[HSE06 on r²SCAN+rVV10 geometries] unsupported 2-cation-layer (111) slab cleaved from ferroelectric o-Hf0.5Zr0.5O2 (Pca21), polar c axis, layer-by-layer Hf/Zr ordering, coverage of 4 H2O on each face with 1 H⁺ relocated from the positive to the negative face, both per 45 Å² (remark: not checked against measurements): γ_surf (mean of both faces, relative to the crystal and free H2O at 0 K) = -0.18 J/m2, relative energy ΔE taking the bulk m-phase (P21/c) and isolated H2O at 0 K as zero = -60.1 meV per cation, total energy of the corresponding bulk phase relative to the bulk m-phase (P21/c) = 66.5 meV per cation, E_ads(H2O) per cell vs. the bare slab (negative = favourable) = -7.730 eV
[r²SCAN on r²SCAN+rVV10 geometries] a free-standing (-201) film of 6 cation layers cut from β (C2/m) Ga2O3, indexed on a 12.2 × 3.0 × 5.8 Å cell, 2×1 cell, with 2 HF taken up on each face per 45 Å² cell (remark: not checked against measurements): γ_surf (mean of both faces, relative to the crystal and free HF at 0 K) = -0.21 J/m2, energy relative to the bulk β (C2/m) phase and free HF at 0 K = -49.9 meV per cation, average adsorption energy E_ads per HF molecule, referenced to the clean slab (negative if favourable) = -1.811 eV
[r²SCAN on r²SCAN+rVV10 geometries] a free-standing (100) film of 8 cation layers cut from polar orthorhombic (Pca21) ZrO2, polar axis c, with 2 H2O taken up on each face per 26 Å² cell (remark: the same calculation in r2SCAN+rVV10 missed its lab check): γ_surf (mean of both faces, relative to the crystal and free H2O at 0 K) = -0.13 J/m2, average adsorption energy E_ads per H2O molecule, referenced to the clean slab (negative if favourable) = -1.321 eV
[PBEsol on r²SCAN+rVV10 geometries] unsupported 2-cation-layer (001) slab cleaved from ferroelectric o-HfO2 (Pca21), polarization along c, per 26 Å² cell: 2 H2O on each side, 1 H⁺ removed from the positive side and added to the negative side (remark: not checked against measurements): γ_surf (mean of both faces, relative to the crystal and free H2O at 0 K) = -0.27 J/m2, relative energy ΔE taking the bulk m-phase (P21/c) and isolated H2O at 0 K as zero = -158.2 meV per cation, total energy of the corresponding bulk phase relative to the bulk m-phase (P21/c) = 60.0 meV per cation
[r²SCAN+rVV10//rev-vdW-DF2] dinickel silicide (Ni2Si) [Pnma], (001)-oriented surface, outer planes as cut: Ni/Ni/Si/Ni at depths of 0.0/0.9/1.2/1.9 Å, axes: 5.0 × 3.7 × 7.0 Å (remark: not checked against measurements): γ_surf (at mid-range chemical potentials) = 3.14 J/m2
[optB88-vdW//rev-vdW-DF2] cobalt monosilicide (CoSi) [P2_13], (201)-oriented surface, outer planes as cut: Co/Co/Co/Si at depths of 0.0/0.4/0.6/0.8 Å (remark: not checked against measurements): γ_surf (at mid-range chemical potentials) = 2.69 J/m2
[optB88-vdW//rev-vdW-DF2] vanadium disilicide (VSi2) [P6_222], (10-12)-oriented surface, outer planes as cut: Si/Si2/Si/Si at depths of 0.0/0.4/0.9/1.2 Å (remark: not checked against measurements): γ_surf (at mid-range chemical potentials) = 2.10 J/m2
[r²SCAN+rVV10] substrate-free TiO2 film (tetragonal rutile, P42/mnm) with (110) orientation and 4 layers of cations, 2×1 slab model with a 38 Å² cross section, 2 HF added to each of its two faces (remark: not checked against measurements): γ_surf (mean of both faces, relative to the crystal and free HF at 0 K) = -0.35 J/m2, average adsorption energy E_ads per HF molecule, referenced to the clean slab (negative if favourable) = -1.412 eV
[LDA on r²SCAN+rVV10 geometries] freestanding (11-20)-oriented film of wurtzite ZnO (P63mc, 10 cation layers thick), surface oxygen replaced by fluorine (2 F per O), 1 O exchanged per side per 29 Å² (remark: not checked against measurements): γ_surf (mean of both faces, relative to the crystal and free HF and H2O at 0 K) = 0.64 J/m2, energy relative to the bulk wurtzite (P63mc) phase and free HF and H2O at 0 K = 116.0 meV per cation, oxygen-to-fluorine substitution energy of the bare film per O replaced by 2 F (reactant HF, byproduct H2O, negative if favorable) = -1.054 eV, magnitude of the vacuum-level offset between the two faces = 0.01 eV
[RPBE//rev-vdW-DF2] iridium monosilicide (IrSi) [Pnma], (001)-oriented surface, outer planes as cut: Ir/Si/Si/Ir at depths of 0.0/0.9/1.7/2.6 Å, axes: 5.6 × 3.3 × 6.3 Å (remark: not checked against measurements): γ_surf = 2.47 J/m2